{"compound": "atomic C adsorbed on Al/Ni-terminated NiAl(110) precovered with 8.5 CO per nm²", "system": "0.94 nm² cell", "method": "rev-vdW-DF2", "remark": "the surface itself rearranges", "shortest bond from adsorbate C to surface Al [Å]": 1.99, "shortest bond from adsorbate C to surface Ni [Å]": 1.99}
{"compound": "CH2N on Al-terminated θ-CuAl2(001)", "method": "rev-vdW-DF2", "shortest bond from adsorbate C to surface Al [Å]": 2.05, "shortest bond from adsorbate N to surface Al [Å]": 1.85, "C-H bond length within the adsorbate [Å]": 1.10, "C-N bond length within the adsorbate [Å]": 1.47}
{"compound": "atomic C adsorbed on Al/Ir-terminated IrAl(110)", "method": "rev-vdW-DF2", "shortest bond from adsorbate C to surface Al [Å]": 1.97, "shortest bond from adsorbate C to surface Ir [Å]": 2.04}
{"compound": "adsorbed CH2CCHCCH2 on Al/Sc-terminated Al3Sc(111)", "method": "rev-vdW-DF2", "shortest bond from adsorbate C to surface Al [Å]": 2.02, "shortest bond from adsorbate C to surface Sc [Å]": 2.29, "longest C-C bond length within the adsorbate [Å]": 1.47}
{"compound": "Al(CH3)3Cl on the Al-terminated (110) surface of Al3Ti", "method": "rev-vdW-DF2", "shortest bond from adsorbate C to surface Al [Å]": 2.11, "shortest bond from adsorbate Cl to surface Al [Å]": 2.51, "longest Al-C bond length within the adsorbate [Å]": 2.29, "Al-Cl bond length within the adsorbate [Å]": 2.31}
{"compound": "CH3N(CH2)CH3 adsorbed on Al-terminated Al3Ta(110)", "method": "rev-vdW-DF2", "shortest bond from adsorbate C to surface Al [Å]": 2.06, "shortest bond from adsorbate N to surface Al [Å]": 2.07, "longest C-N bond length within the adsorbate [Å]": 1.51}
{"compound": "adsorbed CH3CCCCH3 on Al/Rh-terminated RhAl(110)", "method": "rev-vdW-DF2", "shortest bond from adsorbate C to surface Al [Å]": 2.05, "shortest bond from adsorbate C to surface Rh [Å]": 2.13, "longest C-C bond length within the adsorbate [Å]": 1.52}
{"compound": "CH3N(CH2)CH3 on the Al-terminated (100) surface of RuAl", "method": "rev-vdW-DF2", "shortest bond from adsorbate C to surface Al [Å]": 2.06, "shortest bond from adsorbate N to surface Al [Å]": 2.14, "longest C-N bond length within the adsorbate [Å]": 1.54}
{"compound": "adsorbed CHCHCH on Al/Co-terminated CoAl(110)", "method": "rev-vdW-DF2", "shortest bond from adsorbate C to surface Al [Å]": 2.00, "shortest bond from adsorbate C to surface Co [Å]": 2.05, "longest C-H bond length within the adsorbate [Å]": 1.13, "C-C bond length within the adsorbate [Å]": 1.43}
{"compound": "adsorbed CHOH on the Al-terminated γ-TiAl(110) surface", "method": "rev-vdW-DF2", "remark": "some starts fell apart, so it may be short-lived", "shortest bond from adsorbate C to surface Al [Å]": 2.13, "shortest bond from adsorbate C to surface Ti [Å]": 2.17, "shortest bond from adsorbate H to surface Ti [Å]": 1.93, "shortest bond from adsorbate O to surface Al [Å]": 2.02, "C-H bond length within the adsorbate [Å]": 1.16, "C-O bond length within the adsorbate [Å]": 1.55}